Formula  Symmetry  Case  Method  Remark  Result
Mo  Im-3m  ordered substitutional alloy with S occupying 1/16 of the Mo sites, electrically neutral P4mm cell of Mo15S, tensile test along [100], fully relaxed apart from the imposed strain  PBEsol  not checked against measurements; the cell distorts with no load, and only one orientation of that was followed; earlier instabilities weren't tested  theoretical tensile strength, taken at the first true-stress peak 21.7 GPa; critical engineering strain ε_c at peak tensile stress 12.5 %; Δσ_ideal/σ_ideal(pure host) -28.1 %
Zn(C2H5)2* → Zn(C2H5)* + C2H5* on Ru(0001) with 4.9 C2H5/nm² preadsorbed  -  supercell area of 1.02 nm²  harmonic transition-state theory on r2SCAN+rVV10//rev-vdW-DF2  the same calculation in rev-vdW-DF2 missed its lab check on clean surfaces' barriers; the layer has a lower arrangement that the search missed; the search may have missed a lower arrangement of the layer; no saddle, as the path falls straight to the products; may be too fast, as any rise to the separated fragments isn't counted  log10 of the probability of reaction per impinging gas molecule at 300 °C, provided the layer does not block it 0.0
cubic Zn4SeS3  P-43m  W on the Zn site, alloy with ordered site occupancies  HSE06  -  W–S nearest-neighbour bond length for charge -1 2.37 Å; off-center displacement of W (charge state -1) 0.48 Å
amorphous indium gallium zinc oxide with an atomic ratio of In:Ga:Zn = 10:1:1  -  Zn atom (bonded to 5 O; to 4 O without the defect; 3.84 Å from the defect) at interstitial H (charge -1; as a hydroxyl; nearest metals In at 2.5 Å, In at 2.6 Å, In at 2.7 Å, In at 2.7 Å and In at 3.0 Å)  r2SCAN  not checked against measurements; a learned potential made the glass; it may ionize in a larger cell; metals trap two of the electrons, and in HSE06 such forms are almost never as stable as charge +1; includes a lasting rearrangement of the glass; without the cell's charged background, about 0.2 eV higher per unit of positive charge; with the core hole its sign may differ  initial-state Zn 1s core-level binding energy shift relative to the Zn average in the defect-free film -0.44 eV; Zn 1s binding energy shift in the initial-state approximation, relative to the same atom without the defect -0.48 eV
amorphous indium gallium zinc oxide with an atomic ratio of In:Ga:Zn = 2:1:3  -  O atom (bonded to 1 In and 2 Zn; 3.04 Å from the defect) at an O vacancy (charge +2; the missing O was bonded to 2 In and 2 Zn; nearest metals Zn at 2.1 Å, In at 2.3 Å, In at 2.3 Å, Zn at 2.4 Å and Zn at 3.5 Å)  HSE06 on r2SCAN geometries  such values missed their lab check; a learned potential made the glass  ¹⁷O NMR quadrupolar coupling parameter C_Q 5.23 MHz
free-standing (110) film of 10 cation layers cut from zinc blende (F-43m) GaN  -  4.5 × 4.5 × 4.5 Å cell setting, 2×2 lateral supercell, uptake of 3 H2O per 57 Å² of each surface  r2SCAN+rVV10  not checked against measurements; sensitive to the arrangement of H  magnitude of the vacuum-level offset between the two faces 0.00 eV; ionization potential change ΔI compared with the bare slab (bulk valence band top to vacuum level, both faces averaged) -0.23 eV
dimerized diamond(100)-(2×1) surface with a full monolayer of H, one per dimer atom  -  etch step Cl2(g) → 2 Cl (near the surface, with no covalent bond to it), with none of the surface's bonds parted (the first reaction of Cl2 near the C-C dimer bond of (*C)2(*CH)CH), 1.01 nm² supercell  transition-state theory on RPBE//r2SCAN+rVV10  r2SCAN+rVV10 missed its lab check on barriers; a spin crossing wasn't calculated; another bond may react more easily; its electronic state is in doubt  log10 of the rate in s⁻¹ at which a free site reacts over the barrier with the gas at 1 Torr, 25 °C -22.7; log10 of the rate in s⁻¹ at which a free site reacts over the barrier with the gas at 1 Torr, 250 °C -11.4; log10 of the rate in s⁻¹ at which a free site reacts over the barrier with the gas at 1 Torr, 600 °C -5.3
Si–N bond cleavage in Si(NH2)(OH)2-N(SiH3)2 (a silicon nitride cluster model) by OH⁻ with N(CH3)4⁺ in aqueous solution  -  3 more waters included explicitly, 1 mol dm⁻³ etchant with its components already associated, proceeds associatively  PBE0-D3(BJ)/SMD//B3LYP-D4  this method missed its lab check; in ωB97M-V/SMD it lies below a neighboring minimum, so is no barrier from that side  Gibbs free energy of TS3 (H transfer) relative to the separated reactants at 25 °C 0.5 kJ mol⁻¹
bare (0001)-oriented slab of hexagonal La2O3  -  Br atom (bonded to 2 La of the surface; accepting an H bond from O) of reacted HBr (split into Br (on La) and H (on O)), adsorption density 0.83 nm⁻²  r2SCAN ΔSCF on r2SCAN+rVV10 geometries  not checked against measurements; other products may be lower; a little less sure, as it converged slowly  E_B(Br 3d5/2) − E_B(Br 3d5/2, Br bonded to H in HBr gas) -4.49 eV; electronic relaxation part of the bromine 3d5/2 XPS shift, referenced to Br attached to H in HBr vapour -2.29 eV
amorphous indium gallium zinc oxide with an atomic ratio of In:Ga:Zn = 2:3:1  -  In atom (with a share of the trapped electrons; neighbours O at 2.17, 2.20 and 2.29 Å; nearest metal In at 2.92 Å; 4.08 Å from the defect) at an O vacancy holding one H (charge -1; as H on metal; the missing O was bonded to 2 In and 2 Ga; nearest metals Ga at 1.8 Å, In at 2.4 Å, Ga at 2.5 Å, In at 3.1 Å and In at 3.3 Å)  HSE06 on r2SCAN geometries  such values missed their lab check, which had only other elements; a learned potential made the glass; it may ionize in a larger cell; metals trap two of the electrons, and in HSE06 such forms are almost never as stable as charge +1  C_Q (e²qQ/h) of ¹¹⁵In -334 MHz; η_Q 0.55
bare (001)-oriented monoclinic HfO2, reconstructed  -  one impact of a neutral 25 eV Ar atom, normal impact, aimed 0.1 Å from the top Hf atom, perpendicular distances of the path 1.72 Å to O level with the top and 0.10 Å to Hf 0.9 Å below the top, slab temperature 0 K, depth zero at the host's highest atom, positive into the slab, negative above  r2SCAN molecular dynamics  one trajectory, not a mean  potential energy gained by the system at time 1.2 fs -0.02 eV; potential energy gained by the system at time 7.1 fs -0.04 eV; potential energy gained by the system at time 13 fs 0.07 eV; potential energy gained by the system at time 18.9 fs 1.10 eV; potential energy gained by the system at time 26.2 fs 11.39 eV; potential energy gained by the system at time 30.2 fs 20.30 eV
substitutional N on an O site near the amorphous HfO2/amorphous InGaZn4O7 interface  -  layer: amorphous InGaZn4O7, distance from interface 2: 6.5 Å, bonded atoms: 1 Ga + 1 In + 2 Zn  TASK  one site in one model; a metastable level in HSE06; the glass itself may hold the carrier; includes a wider rearrangement of the stack; not converged with the cell's size; an unsure charge correction; the same calculation in HSE06 missed its lab check  +4/+3 CTL referenced to the VBM of amorphous InGaZn4O7 0.62 eV; +3/+2 CTL referenced to the VBM of amorphous InGaZn4O7 2.02 eV
amorphous indium-zinc oxide (5:1 In:Zn)  -  Zn atom (bonded to 4 O; 3.56 Å from the defect) at interstitial H (charge -1; as H on metal; nearest metals In at 1.8 Å, In at 2.2 Å, In at 2.8 Å, In at 3.0 Å and In at 3.3 Å)  HSE06 on r2SCAN geometries  such values missed their lab check; a learned potential made the glass; the structure isn't a minimum in HSE06; usually not the lowest form at this charge  ⁶⁷Zn NQCC (C_Q) -15.3 MHz
hydroxylated w-ZnO(0001), bridging OH 5.6 nm⁻²  -  etch step *Zn + *OH + HF(g) + NH3(g) → *Zn-F + H2O(g) + NH3(g) (HF turning OH into H2O, with NH3 as the proton's relay), cell area 1.08 nm²  r2SCAN+rVV10  not checked against measurements; a higher saddle may lie on the way; a lower path may exist; the polar slab has an unscreened field; the saddle covers only a later part of the step; the saddle covers only part of the step  reverse activation barrier with respect to the adsorbed final state 0.25 eV
amorphous Ga2O3 (a-Ga2O3)  -  O atom (bonded to 4 Ga; 2.57 Å from the defect) at interstitial H (charge +1; as a hydroxyl; nearest metals Ga at 2.4 Å, Ga at 2.4 Å, Ga at 2.6 Å, Ga at 2.7 Å and Ga at 3.4 Å)  r2SCAN  such values missed their lab check; a learned potential made the glass  ¹⁷O NMR quadrupolar coupling parameter C_Q 2.83 MHz; η_Q 0.11
wurtzite AlN  P63mc  B on the Al site complexed with Mg on the Al site, defect charge 0, Cs point symmetry  PBEsol at r2SCAN's lattice  -  smallest bond length r(B–N) at the defect centre 1.474 Å
N(CH3)2 adsorbed on Si-terminated tetragonal MoSi2(112) precovered with 1.2 N(CH3)2 per nm²  -  supercell area of 1.65 nm²  RPBE//rev-vdW-DF2  the same calculation in rev-vdW-DF2 missed its lab check on clean surfaces; the clean surface's cell may differ in width  change in E_ads with respect to the pristine surface (positive = less strongly bound) 0.09 eV
a-SiO2 with 2.1 OSiMe3/nm² and 2.1 OH/nm²  -  Hf atom (bonded to 4 F, and to 2 O of the surface) of intact adsorbed HfF4, adsorption density 0.69 nm⁻²  r2SCAN on r2SCAN+rVV10 geometries  one small patch, and a learned potential made the glass; the surface is metastable, as it has a lower form  ground-state Bader charge of Hf 2.74 e; Hf Bader charge (core-hole state, incl. hole charge) 3.00 e; extra electrons in the adsorbate's Bader volumes with the core hole relative to the ground state (overestimate of charge transfer) 0.19
first transition state for breaking the Si-O bond between Si(OSiH3)3 and OSiH3 (SiO2 cluster model) by OH⁻ in the presence of N(CH3)4⁺ in water  -  3 further explicit waters, etchant at 1 mol/L, its parts already together, associative path; at this point: Si-O forms  B3LYP-D4/C-PCM  -  interatomic distance r(Si-O) for the bond to the departing group 1.630 Å; imaginary frequency (absolute value) 158 1/cm; Si-O distance (forming bond) 2.431 Å; angle θ between the incipient bond and the bond to the leaving group (LG) 82 °
bare InP(110) surface  -  N atom (bonded to P and 3 In of the surface) of reacted NF3 (split into N (on In and P), 2 × F (on P) and F (on In)), adsorption density 0.68 nm⁻²  r2SCAN ΔSCF on r2SCAN+rVV10 geometries  not checked against measurements; other products may be lower  N 1s BE shift from N with 3 bonded F neighbors in NF3 vapor -12.14 eV; initial-state contribution to the N 1s core-level shift relative to N bonded to 3 F in gas-phase NF3 -7.47 eV; electronic relaxation part of the nitrogen 1s XPS shift, referenced to N attached to 3 F in NF3 vapour -4.67 eV
Mg-doped AlP (F-43m, 3.8×10²⁰ cm⁻³, 1.56% of Al sites substituted)  -  neutral dopants on a regular lattice, r2SCAN cell of the dopant-free crystal, SOC off  HSE06 on r2SCAN geometries  not checked against measurements; its carriers are neither clearly free nor bound  ratio of doped to undoped valence-band velocity, folding-corrected, at the level for one hole per dopant 0.86; Bloch spectral weight retained by the unfolded valence band at the level corresponding to one hole per dopant 76 %; Mg contribution to the valence band at the one-hole-per-dopant level 1.1 %; percentage of valence-band character on the replaced atom in the pristine host at the Fermi energy set by one hole per dopant 0.3 %
amorphous In-Ga-Zn oxide (In:Ga:Zn = 1:1:4)  -  O atom (neighbours Ga at 1.84 Å (which has 4 O), Ga at 1.88 Å (5 O), Zn at 2.02 Å (5 O), Zn at 2.25 Å (5 O)), defect-free, quenched sample 6, 1 eV broadening, energy scale calibrated to ZnO's measured peak  LAK with a full core hole on r2SCAN geometries  such values missed their lab check; a learned potential made the glass  E_onset (O K-edge, σ = 0.25 Mb) 532.44 eV; center of mass of the O K-edge XAS spectrum between 528 and 548 eV 539.00 eV; energy of the 1st of 2 peaks in the oxygen K-edge X-ray absorption spectrum 535.0 eV; energy of the 2nd of 2 peaks in the O K-edge XANES 539.3 eV
the gas-phase ion-pair formation e⁻ + Ru(vtms)(CO)3 → Ru(CO)3⁻ + SiMe3(vinyl)⁺ + e⁻  -  vtms: vinyltrimethylsilane  r2SCAN-D4//ωB97X-D3(BJ)  not checked against measurements  0 K thermochemical limit for the reaction 8.55 eV
Si(001)-(2×1):H at −1.5% in-plane strain  -  neutral In atom on Si's site, cell area 2.29 nm²  RPBE//r2SCAN+rVV10  r2SCAN+rVV10 missed its lab check  surface segregation energy from the 9th to the 6th atomic layer, negative if favored -0.02 eV; segregation energy from the ninth atomic layer to the top atomic layer, with that site's H gone to the gas as ½ H2 (negative if favourable) -0.68 eV